DFT results

disilicon dinitride oxide (Si2N2O) (space group Cmc21, No. 36), oxygen divacancy (V_{O}–V_{O}), energetically preferred configuration in each charge state / r2SCAN (remark: the supercell may bias an open shell's anisotropy; not checked against measurements) / rate of change of the formation energy with equibiaxial tensile strain in (001), charge -1, Fermi level at the top of the valence band 375 meV/% / linear coefficient of E_f(ε) for uniaxial stress in the [100] direction, ε > 0 in tension, charge state -1, ε_F at the VBM 289 meV/%
the reaction Al(CH3CH(CH2)CH3)3Cl* → Al(CH3CH(CH2)CH3)2Cl* + CH3CH(CH2)CH3* on Al-terminated γ-TiAl(110) / optB88-vdW//rev-vdW-DF2 (remark: this method puts whole depositions too far uphill) / energy of reaction with all species adsorbed separately -0.15 eV
abstraction reaction NbF5 + H → NbF4 + HF in the gas phase / transition-state theory with Eckart tunneling on PBE0-D3(BJ)//ωB97X-D3(BJ) (remark: not checked against measurements) / log10(k_∞/cm³ molecule⁻¹ s⁻¹) at 100 °C -18.1 / log10(k_∞/cm³ molecule⁻¹ s⁻¹) at 200 °C -16.5 / log10(k_∞/cm³ molecule⁻¹ s⁻¹) at 300 °C -15.4 / log10(k_∞/cm³ molecule⁻¹ s⁻¹) at 400 °C -14.7
gaseous BH2(NH2), name: aminoborane / ωB97X-D3(BJ) / centre-to-ligand B–H distance 1.198 Å / R_B–N 1.391 Å / H-B-H bond angle 122 degrees / angle subtended at B by H and N 119 degrees
rutile-structured TiO2, P21/c structure, (101) layer retaining 50% of its full misfit strain on IrO2 / PBEsol (remark: not checked against measurements) / lowest zone-centre optical mode frequency (24-atom cell, LO–TO splitting neglected) 17 cm-1 / frequency of the highest zone-center optical mode (24 atoms per cell, no LO/TO splitting) 802 cm-1
bare Ru(0001), H2O adsorbed on a full inhibitor layer of butylphosphonic acid (bound by BuPO3H2 → PC4H10O3* + ½ H2; 5.7 per nm²), 1.57 nm² cell / r2SCAN+rVV10 (remark: this method missed its lab check on layers' densities and losses; includes a rearrangement of the surface) / E_ads of the molecule (negative = bound) -0.61 eV
the Σ3 (22-1)/(001)[1-10] asymmetric tilt grain boundary in fcc Ag / PBEsol (remark: not checked against measurements) / work of separation into two free surfaces 1.82 J/m^2
V_O defect in amorphous In-Ga oxide, In/Ga = 3/1, realization no. 2 of the 180-atom cell / HSE06 + transition-state theory with r2SCAN prefactors (remark: a learned potential made the glass; not checked against measurements) / defect diffusivity at 100 °C in charge state +2, as log10(D in cm²/s) -23.9 / defect diffusivity at 200 °C in charge state +2, as log10(D in cm²/s) -19.0 / defect diffusivity at 300 °C in charge state +2, as log10(D in cm²/s) -15.8 / defect diffusivity at 400 °C in charge state +2, as log10(D in cm²/s) -13.5